DFT results

At the r2SCAN+rVV10 level, the (031) surface of Cs2NiTe2 (Pnnm) (no spin) shows a surface energy γ of 0.3 J/m².

According to HSE06 hybrid DFT, orthorhombic SiO(SO3) (Pna21) has a calculated electronic band gap of 6.8 eV.

At the r2SCAN+rVV10 level, tetragonal Cs3LiMgSe2I2 (I-4m2) shows an E_form of -1.6 eV/atom.

According to r2SCAN+U, rhombohedral CoGa(BO3)2 (R-3) (temperature: 300) has a r2SCAN+U Boltzmann-transport lattice thermal conductivity κ_l along the highest-κ direction at 300 K of 30.15 W/(m K), a directionally averaged isotopically pure lattice thermal conductivity κ_lat at 300 K from the Boltzmann transport equation with r²SCAN+U of 29.51 W/(m K), a relative weight of four-phonon processes in the scattering of heat-conducting phonons at 300 K (r2SCAN+U Boltzmann transport) of 2.6 %, a r2SCAN+U BTE phonon MFP at 50% thermal conductivity accumulation at 300 K of 88.2 nm, a r2SCAN+U phonon thermal conductivity in the a direction at 300 K from Boltzmann transport theory of 30.15 W/(m K) and a r2SCAN+U phonon thermal conductivity in the b direction at 300 K from the Boltzmann transport equation of 30.15 W/(m K).

According to r2SCAN meta-GGA, hexagonal TiBeGe (P63/mmc) has an E_form of -0.5 eV/atom.

At the r2SCAN meta-GGA level, tetragonal Tl4PbBi3 (I4/mcm) shows a mean atomic volume of 32 A^3/atom.

At the r2SCAN meta-GGA level, NaLiZnTe2 (P3m1) shows a calculated electronic band gap of 1.4 eV.

According to r2SCAN meta-GGA, inverse Heusler Fe2CoSi has a bulk modulus of 216 GPa.

At the Boltzmann equation in r2SCAN+rVV10 level, cubic Au3TaTe4 (P-43m) (temperature: 300) shows an average κ_L at 300 K (BTE, r2SCAN) of 1.84 W/(m K), a κ_lat along the lowest-conductivity axis (T = 300 K, BTE, r²SCAN) of 1.84 W/(m K), an anisotropy factor κ_lat(max)/κ_lat(min) at T = 300 K from the BTE with the r2SCAN meta-GGA of 1.00, an average relative linewidth ⟨Γ/ω⟩ at 300 K from the r2SCAN phonon Boltzmann equation of 2.94 % and a coherence fraction κ_C/(κ_P + κ_C) at 300 K from r2SCAN BTE calculations of 2.63 %.

At the r2SCAN+U level, SrCuF4 (I4/mcm) shows a magnetization M of 0.0 μB/atom.

At the DFT-LDA level, tetragonal LaTiN2 (P4/nmm) shows a magnetization M of 0.0 μB/atom.

At the HSE06 hybrid DFT level, orthorhombic BaMgPt2O6 (Cmcm) shows a largest principal value of the lattice thermal conductivity tensor at 300 K (HSE06, phonon BTE) of 18.48 W/(m K).